When Mn5Sc2S8 [I-4m2, tetragonal] is calculated with r2SCAN meta-GGA, the calculated band gap is 2.0 eV.